crystal & space group & case & theory & result & lab value \\
\hline
Fe$_3$Co & P4/mmm & - & r2SCAN & bulk modulus 198 GPa & - \\
ordered Mg$_{0.5}$Hg$_{0.25}$Zn$_{0.25}$Sb & Pc & temperature: 600, bands: hse06, carriers: electrons, doping: 19 & strained cells' stresses (r2SCAN) & longitudinal modulus, as AMSET was given it 72 GPa & - \\
TlCuZn$_2$As$_2$S$_6$ & I$\bar{4}$2m & temperature: 300 & Boltzmann equation in r2SCAN & mean lattice thermal conductivity at 300 K by the Boltzmann equation in r2SCAN 0.51 W/(m K); lattice thermal conductivity in its worst direction at 300 K by the Boltzmann equation in r2SCAN 0.48 W/(m K); ratio of the best direction's lattice thermal conductivity to the worst's at 300 K by the Boltzmann equation in r2SCAN 1.21; mean width of the phonons, as a share of their frequency, in r2SCAN at 300 K 4.9 %; share of the lattice thermal conductivity that is tunnelling between modes in r2SCAN at 300 K 41 % & - \\
Mo$_4$OsSi$_3$ & I4/mcm & - & r2SCAN & formation energy -0.3 eV per atom & - \\
cubic perovskite SrSiO$_3$ & - & - & r2SCAN+rVV10 & density 5.59 g/cm³; energy above competing phases 232 meV/atom; cohesive energy 6.12 eV/atom & SrSiO3 (hexagonal SrSiO3): density = 3.65 g/cm³ (single crystal) \\
TiNb$_2$ & P$\bar{3}$m1 & spin-orbit: if heavy & anisotropic Eliashberg theory in r2SCAN & superconducting temperature by anisotropic Eliashberg theory in r2SCAN, with any correction for spin-orbit coupling 17.5 K & - \\
Hf2MoTe2 & I4/mmm & - & r2SCAN, intrinsic part, bands filled at 300 K & spin Hall conductivity in r2SCAN -189 ħ/e S/cm; spin Hall conductivity in r2SCAN with the spin along its own flow 113 ħ/e S/cm & - \\
NaInTe2 & I-42d & temperature: 300 & r2SCAN & lattice thermal conductivity along c at 300 K by the Boltzmann equation in r2SCAN 0.71 W/(m K) & - \\
Ag$_2$HgSiTe$_4$ & I$\bar{4}$ & temperature: 600, bands: hse06, carriers: electrons, doping: 19 & AMSET without the carriers' screening of phonons (r2SCAN's bands fitted to HSE06's, with spin-orbit coupling) & Seebeck coefficient with 10¹⁹ electrons per cm³ at 600 K by AMSET -121 μV/K & - \\
(011)-oriented GaSiPN$_4$ surface & I2$_1$2$_1$2$_1$ & - & r2SCAN & ionization potential 6.2 eV & - \\
Au$_3$Sn$_2$ & R$\bar{3}$m & - & r2SCAN+rVV10 & spin polarisation of the current, negative for the minority spin 0.00 %; root-mean-square Fermi velocity 12.26 10⁵ m/s; lowest plasma frequency of any direction 7.61 eV; resistivity times mean free path 9.4 10⁻¹⁶ Ω m²; resistivity times mean free path, along the best axis 8.9 10⁻¹⁶ Ω m²; resistivity times mean free path, along the worst axis 10.6 10⁻¹⁶ Ω m² & - \\
AgFeGe$_2$O$_6$ & C2/c & - & r2SCAN+U & density 5.56 g/cm³; energy above competing phases 28 meV/atom & - \\
ZnAl$_5$As$_6$ & P31m & - & r2SCAN, from the optical spectrum & plasma energy of the free electrons 2.26 eV & - \\
(101)-oriented CdAlSiAs$_3$ surface & P2$_1$ & - & r2SCAN & surface energy 0.6 J/m² & - \\
EuBe$_8$As$_2$P$_4$ & Immm & - & r2SCAN+rVV10 & shear modulus 60 GPa; Young's modulus 147 GPa & - \\
Zn3AsI3 & Pmm2 & (122) surface & r2SCAN+rVV10 & surface energy 0.4 J/m² & - \\